Task: estimate the r2SCAN meta-GGA result for ThNi5Si3 (space group Pnma, #62).
Answer: bulk elastic modulus 178 GPa

Task: estimate the DFT (PBEsol) result for the (110) surface of Mg2GeN2 (space group P42/mbc).
Answer: electron work function 4.2 eV

Q: What does r²SCAN+rVV10 give for Ba3Au4Sb4 (space group C2/m)?
A: The bulk elastic modulus is 57 GPa.

Q: What does r2SCAN meta-GGA give for Ga9Sb8N (space group P1, #1)?
A: The volume per atom is 27 Å3/atom.

Q: What does r²SCANh give for Zn16AsSe15 (space group Cm, #8)?
A: The maximum local magnetic moment is 0.23 μB and the μ_0M_s is 0.02 T.

Task: estimate the r2SCAN meta-GGA result for TiNbB4 (space group P6/mmm).
Answer: crystallographic density D_x 5.75 g cm⁻³, decomposition energy ΔE_d (compound minus competing phases) -4 meV per atom, cohesive energy E_c 6.93 eV/atom and DOS at the Fermi level 0.23 per eV per atom

Task: estimate the r²SCAN+rVV10 result for Heusler ScAu2In.
Answer: net spin moment 0.0 μB per atom

Q: What does r2SCAN meta-GGA give for Ti3NiAl2N (space group Fd-3m, #227)?
A: The net spin moment is 0.0 μB per atom.

Q: What does a hydrogen-like model (on r²SCAN+rVV10's band mass) give for Na_i in Ag3InGa2Se6 (space group I-4, #82) (remark: a hydrogen-like estimate)?
A: The E_C − E_D (DD-RSH-CAM) is 0.01 eV and the deepest defect level from the nearest band edge (DD-RSH-CAM) is 0.01 eV.

Q: What does r2SCAN meta-GGA give for MoBe(010) surface (space group Cmcm, #63)?
A: The specific surface energy is 3.0 J m-2.

Task: estimate the HSE06 hybrid DFT result for A15 Nb3Bi.
Answer: theoretical band gap 0.0 eV
In experiments on it, the band gap is 0 eV (A15, a metal, no gap).

Q: What does r2SCAN meta-GGA give for sigma-phase Ta11Pt4(301) surface?
A: The specific surface energy is 2.9 J m-2.

Task: estimate the DFT (PBEsol) result for Zr31TcN32 (space group Pm-3m, #221).
Answer: bulk elastic modulus 272 GPa

Q: What does r²SCAN+rVV10 give for ScInTe3 (space group Cmc21, #36)?
A: The crystallographic density D_x is 5.46 g cm⁻³, the decomposition energy ΔE_d (compound minus competing phases) is 18 meV per atom and the cohesive energy E_c is 3.79 eV/atom.

Q: What does r2SCAN meta-GGA give for ordered In0.75Al0.25N (space group Cm, #8)?
A: The crystallographic density D_x is 6.26 g cm⁻³, the decomposition energy ΔE_d (compound minus competing phases) is 69 meV per atom and the cohesive energy E_c is 4.16 eV/atom.

Task: estimate the r2SCAN meta-GGA result for the (11-20) surface of RaSr7Al12O24Se2 (space group R3m).
Answer: specific surface energy 1.2 J m-2

Q: What does r²SCAN+U give for Ti6Nb17MoO36 (space group P1, #1)?
A: The bulk elastic modulus is 164 GPa.

Q: What does r2SCAN meta-GGA give for the (100) surface of Na3InS3 (space group C2/c)?
A: The specific surface energy is 0.3 J m-2.

Q: What does r²SCAN+rVV10 give for Tl4PbTe3 (space group I4/mcm, #140)?
A: The shear modulus G is 18 GPa and the modulus of elasticity is 46 GPa.

Q: What does r²SCANh give for Cr11Si24Te (space group F222)?
A: The net spin moment is 0.0 μB per atom.

Task: estimate the r2SCAN meta-GGA result for HfCu2Zn (space group Fm-3m, #225).
Answer: net spin moment 0.0 μB per atom

Q: What does r2SCAN meta-GGA give for τ-Ni21Sn2B6?
A: The maximum local magnetic moment is 0.65 μB, the μ_0M_s is 0.07 T, the absolute value of the spin polarization at E_F is 15 % and the E(lowest non-FM order) − E(FM) is 23 meV per magnetic atom.

Q: What does HSE06 with spin-orbit coupling give for SrBe2As2 (space group I4/mmm, #139)?
A: The minimum direct gap minus fundamental gap from HSE06 with spin-orbit coupling is 0.13 eV and the HSE06 band gap reduction due to spin-orbit coupling is 0.12 eV.

Task: estimate the r²SCAN+rVV10 result for AgAuTe (space group C2/m, #12).
Answer: crystallographic density D_x 9.90 g cm⁻³, decomposition energy ΔE_d (compound minus competing phases) 21 meV per atom, cohesive energy E_c 3.22 eV/atom and DOS at the Fermi level 0.11 per eV per atom